| Crystal | Space group | System | Theory | Remark | Result | experiment |
|---|---|---|---|---|---|---|
| TiVGe | Pnma | - | LDA | - | D(E) averaged from about 0.4 eV below to about 0.4 eV above E_F 0.699 states/eV per atom | - |
| LaAsS | #62 | neutral As_{S}, 48-site supercell | MS1 | - | total magnetic moment per cell 0.997 μB; largest local magnetic moment (spin contribution) 0.256 μB | - |
| La2O3 (0001) | #167 | 7.7 Å slab | r²SCAN | - | ionisation energy 3.5 eV | - |
| 3R-AgInO2 | - | Te_{Ag}, 25% Te substitution | r²SCAN | - | a-axis lattice constant 3.272 Å; unit-cell edge length c 19.40 Å; ⟨d_NN⟩ (dopant site, 2-fold coordination) 2.161 Å; relative change in volume per atom 1.620 % | - |
| ordered In0.5Al0.5S | #62 | neutral V_{Al}, 32-site supercell | MS-PBEl | - | total magnetic moment per cell 1.002 μB; largest local magnetic moment (spin contribution) 0.111 μB | - |
| Hf6TiN7 | #139 | Zr_{Hf} (site 1 of 3), 16.7% Zr substitution | HSE12 | - | D(E) averaged from about 0.4 eV below to about 0.4 eV above E_F 0.264 states/eV per atom | - |
| Al2O3 | Pm | neutral Al vacancy (site 5 of 6), 30-atom cell | LDA | - | theoretical widest band gap in the vicinity of the Fermi level 4.121 eV; theoretical E_LUMO − E_HOMO 0.045 eV | undoped Al2O3 (phase not stated): band gap = 8.8 eV (direct) |
| ordered Al0.5In0.5P0.25As0.25Sb0.5 | #38 | - | r2SCAN+rVV10 | doubtful: it includes the strain energy of another functional's geometry | ΔH_f -0.3 eV per atom | - |
| monoclinic HfMo2O8 | #15 | Ta_{Hf}, substituted fraction x = 1/4 | r²SCAN | doubtful | ΔE_sub 2.7 eV | - |
| NaIn3 | #221 | neutral V_{In}, 32-atom host supercell, In-rich regime | r²SCAN | - | formation energy 0.5 eV | - |
| Ge2Te2S | #36 | - | GGA-PBEsol | - | mean atomic volume 25 Å³/atom | - |
| Sc2Ir5B2Si | P4/mbm | neutral Sc vacancy, 40-atom cell | r²SCAN | - | D(E) averaged from about 0.4 eV below to about 0.4 eV above E_F 0.275 states/eV per atom | - |
| TiCu3Al2 | #194 | - | LDA | - | D(E) averaged from about 0.4 eV below to about 0.4 eV above E_F 0.471 states/eV per atom | - |
| ordered Mg0.6Hg0.4Se (100) | #119 | 6.4 Å slab | GGA-PBEsol | - | ionisation energy 5.3 eV | - |
| LuCuSi | #194 | - | N12 | - | D(E) averaged from about 0.2 eV below to about 0.2 eV above E_F 0.352 states/eV per atom | - |
| MnNi2Al3 | - | (110) surface slab, thickness t ≈ 8 Å | HSEsol | - | theoretical band gap 0.0 eV | - |
| Zr4Ag | I4/m | (110) surface, 15.1 Å film | TM | - | D(E) averaged from about 0.2 eV below to about 0.2 eV above E_F 1.265 states/eV per atom | - |
| AgCu2Al2 | #127 | - | GGA-PBEsol | - | theoretical band gap 0.0 eV | - |
| ZrCo4Au | #216 | Ir_{Co}, substituted fraction x = 1/16 | r²SCAN | - | a-axis lattice constant 6.894 Å; ⟨d_NN⟩ (dopant site, 6-fold coordination) 2.519 Å; relative change in volume per atom 1.506 % | - |
| CrN | #139 | H_{N}, substituted fraction x = 1/16 | HSE | - | total magnetic moment per cell 0.152 μB; largest local magnetic moment (spin contribution) 2.921 μB | - |
| LuNiAl2 (001) | #63 | 16.9 Å slab | r2SCAN+rVV10 | - | γ_surf 2.2 J/m2 | - |
| V2W | - | (10-10) surface slab, thickness ≈ 11 Å, indexed as {211} in the underlying cubic cell | HISS+SOC | - | WF 3.8 eV | - |
| BaLa2Pt (11-20) | #166 | 8.4 Å slab | optB88-vdW | doubtful: it includes the strain energy of another functional's geometry | γ_surf 1.0 J/m2 | - |
| La3TiPd12 | #123 | - | TASK | - | D(E) averaged from about 0.4 eV below to about 0.4 eV above E_F 0.242 states/eV per atom | - |
| majindeite (Mg2Mo3O8) | - | Cd_{Mg} (6-fold site), substituted fraction x = 1/4 | GGA-PBEsol | doubtful: a label or description may not fit the structure that was computed | ΔE_sub 3.4 eV | - |
| CrCo3 (100) | #139 | 5.2 Å slab | GGA-PBEsol | doubtful | D(E) averaged from about 0.2 eV below to about 0.2 eV above E_F 1.859 states/eV per atom; spin polarisation of the electronic states near the Fermi level -11.43 %; largest local magnetic moment (spin contribution) 1.593 μB | - |
| Ba5Ca (10-10) | #189 | 12.8 Å slab | r²SCAN | doubtful: the cells may differ in a second way, such as a distortion that only some of them made, so their differences needn't come from the stated change | WF 2.3 eV | - |
| Ti6Co7Al16 | Fm-3m | Zn substituting for Co (site 1 of 2), 1 in 7 | rMS-RPBEl | - | D(E) averaged from about 0.4 eV below to about 0.4 eV above E_F 0.527 states/eV per atom | - |
| Mg2ScSn | P4/mmm | In substituting for Sn, 1 in 8 | r²SCAN | - | ΔE_sub 0.3 eV | - |
| CePd2Al3 | P6/mmm | Si substituting for Al, 11.1% Si | GGA-PBEsol | - | largest local magnetic moment (spin contribution) 0.363 μB | - |
| TiPd2Sb | #123 | - | GGA-PBEsol | - | D(E) averaged from about 0.4 eV below to about 0.4 eV above E_F 0.723 states/eV per atom | - |
| Ni2AuIn | P4/mmm | Ag substituting for Au, 1 in 8 | rMS-RPBEl | - | ΔE_sub 0.5 eV | - |